Simulation summary

crystal  case  functional  remark  result
bare Mo(110)  surface Mo atom (bonded to 10 Mo, and to Si of the adsorbate; level with the adsorbate-free surface's top heavy atom; one of 2 alike) beside reacted SiH3 (split into SiH (on Mo) and 2 × H (on Mo)), coverage 0.89 per nm²  r²SCAN on r²SCAN+rVV10 geometries  other products may be lower  Bader effective charge of molybdenum in the ground state -0.02 e; final-state Bader charge of Mo, including the core-hole charge -0.51 e; initial-state Mo 3d5/2 CLS range over like atoms (max − min) 0.25 eV
an extra Mo atom in amorphous Y2O3  charge +3, mean over cells  r2SCAN  a learned potential made the glass  Bader charge of Mo at the transition state of migration 1.61 e; saddle-point net spin moment for migration 3 μ_B; distance between Mo and the closest neighboring atom in the activated state of migration 1.92 Å; strain energy of the glass at the transition state of migration 4.60 eV